hexagonal TiCr$_2$AlC$_2$(10$\bar{1}$2) surface [P6$_3$/mmc], Cr-terminated, with half a layer of Al$_2$C$_2$, Cr, C and 2 Ti beneath by r2SCAN => surface energy per unit area 2.26 J m⁻²
tetragonal ScPd$_2$In$_4$(1 0 0) surface [P4/mmm], terminated by half a layer of PdIn$_2$, with ScPdIn$_2$ beneath by r2SCAN => surface energy per unit area 1.04 J m⁻²
HfBaSi₃O₉(11-20) [P-6c2], top layer half a plane of Si₂O₄, then O by r2SCAN => surface energy per unit area 1.52 J m⁻²
V2O5 [Pnma], (001) surface, ending in V over 2 O (out of VO2), O, V (out of VO2) and 2 O by r²SCAN+rVV10 => surface energy per unit area 0.33 J m⁻²
hexagonal Mg$_5$Pd$_2$(10$\bar{1}$1) surface [P6$_3$/mmc], terminated by half a layer of Mg, with Mg and 2 Pd beneath by r2SCAN => surface energy per unit area 1.01 J m⁻²
La2RhGa [P21/m], (10-1) surface, ending in 2 La over Rh by r2SCAN => surface energy per unit area 0.65 J m⁻²
trigonal BaMn$_2$F$_6$(10$\bar{1}$0) surface [P$\bar{3}$1m], terminated by 2 F, with Mn beneath by r²SCAN+U => surface energy per unit area 0.63 J m⁻²
Hg2CdSeS2 [Cmc21], (100) surface, ending in HgS over CdSe by r²SCAN+rVV10 => surface energy per unit area 0.30 J m⁻²
orthorhombic TiP$_2$S$_6$(1 0 0) surface [Fdd2], terminated by half a layer of S, with S, P, 2 S, Ti, half a layer of S and S beneath by r2SCAN => surface energy per unit area 0.17 J m⁻²
monoclinic CrAsS$_4$(1 0 0) surface [C2/m], terminated by 2 S, with CrAs beneath by r²SCAN+rVV10 => surface energy per unit area 0.16 J m⁻²
monoclinic BaPd$_2$SnBi(1 0 0) surface [P2$_1$/m], Sn-terminated, with Pd beneath by r²SCAN+rVV10 => surface energy per unit area 0.91 J m⁻²
orthorhombic C$_8$H$_4$N$_4$O$_2$Pb(0 0 1) surface [C222$_1$], terminated by 2 H, with O beneath by r²SCAN+rVV10 => surface energy per unit area 0.20 J m⁻²
Sr3Fe2O5Cl2 [I4/mmm], (001) surface, ending in Cl over Sr by r²SCAN+U => surface energy per unit area 0.12 J m⁻²
C6H12N2NiO6 [P21], (101) surface, ending in H (out of CH) over OH3 (out of CONH3), H, half a plane of H, H, CN (out of CONH3), CN, CH, 2 H, C (out of CH) and Ni by r²SCAN+U+rVV10 => surface energy per unit area 0.29 J m⁻²
monoclinic NbOI$_2$(4 0 1) surface [C2], I-terminated, with I, NbO, I and NbO beneath by r²SCAN+rVV10 => surface energy per unit area 0.34 J m⁻²
rhombohedral Sc$_3$MoO$_6$(11$\bar{2}$3) surface [R$\bar{3}$], terminated by half a layer of O, with half a layer of Mo, half a layer of O and O beneath by r²SCAN+U => surface energy per unit area 1.46 J m⁻²
cubic Sr$_3$NF$_3$(1 1 0) surface [Pm$\bar{3}$m], terminated by half a layer of Sr$_2$F$_2$, with SrNF beneath by r2SCAN (remark: The ionisation energy lies outside the usual range, so it may be wrong) => surface energy per unit area 0.61 J m⁻²
orthorhombic YAlS$_3$(1 2 1) surface [Pnma], terminated by S (out of 3 S), with 2 S (out of 3 S) and S beneath by r2SCAN => surface energy per unit area 0.62 J m⁻²
triclinic C$_9$H$_{11}$Cu$_2$N$_{15}$(0 0 1) surface [P$\bar{1}$], HN-terminated, with N beneath by r²SCAN+rVV10 => surface energy per unit area 0.24 J m⁻²
Mg(OH)F [Pnma], (100) surface, ending in F over Mg by r2SCAN => surface energy per unit area 0.79 J m⁻²
Sc2Te3 [Immm], (010) surface, ending in Sc2Te3 over Sc2Te3 by r²SCAN+rVV10 => surface energy per unit area 0.44 J m⁻²
Mn$_3$NiN antiperovskite(1 1 1) surface, terminated by half a layer of N, with Mn$_3$Ni beneath by r2SCAN => surface energy per unit area 1.83 J m⁻²
pyrochlore Y2Hf2O7 [Fd-3m], (110) surface, ending in half a plane of O over half a plane of YHf, half a plane of O and YHfO3 by r2SCAN => surface energy per unit area 1.23 J m⁻²
SrIrTeO6 [P312], (0001) surface, ending in half a plane of IrTe over 3 O by r2SCAN => surface energy per unit area 1.18 J m⁻²